Simulation summary

r²SCAN+D3(BJ) gives a neutral vacant P site (site 1 of 4) in In7GaP4As4 (space group R3m) (48-atom supercell) (remark: doubtful) a net spin magnetic moment per cell of 0.955 μB.

r²SCAN+D3(BJ)-ATM gives Ta substituting for V in α-TeVO4 (space group P21/c) (1 in 8) a net spin magnetic moment per cell of 8 μB and a largest on-site spin moment of 1.584 μB.

r²SCAN+rVV10 gives a neutral vacant Sn site in Nb4SnC2S (space group P-6m2) (32-atom supercell) a DOS near E_F (about ±0.4 eV) of 0.432 states/eV per atom.

r²SCAN+D3(BJ) gives niobium molybdenum oxide (Nb2Mo2O11) (space group R-3m) a V/N of 15.4 Å3/atom.

DFT (PBEsol) predicts that the (110) surface of VAgAl2 (space group P4/mmm) (5.8 Å film) has a surface energy γ of 1.64 J/m^2.

AM05 gives neutral interstitial Sr in strontium ruthenium cobalt oxide (SrRuCoO6) (space group P312) (27-atom supercell) a net spin magnetic moment per cell of 2.984 μB and a largest on-site spin moment of 1.109 μB.

r²SCAN-L predicts that the (010) surface of AgIn5 (space group Cmmm) (13.1 Å film) (remark: doubtful) has a DOS near E_F (about ±0.2 eV) of 0.409 states/eV per atom.

DSH gives Hf at the La position in lanthanum iridium hydride (LaIrH6) (space group R-3m) (1 out of 4) a computed largest gap near E_F of 1.890 eV and a computed ε(lowest unoccupied) − ε(highest occupied) of 0.000 eV.

HSE06 hybrid DFT gives La8Te3S9 (space group C2) a La2Te3–La2S3 mixing energy (Fddd endmembers as reference) of 9.647 meV/atom.

r2SCAN meta-GGA predicts that Re at the Ta position (site 2 of 2) in 6R-TaSe2 (space group R3m) (1 out of 8) (remark: doubtful: it includes the strain energy of another functional's geometry) has a substitution energy E_sub of 1.08 eV.

r2SCAN meta-GGA gives intermetallic Mg3La2YAg3 (space group Amm2) a DOS near E_F (about ±0.4 eV) of 0.874 states/eV per atom.

r2SCAN meta-GGA gives the (010) surface of YWN3 (space group Ama2) (7.2 Å film) a surface energy γ of 1.09 J/m^2.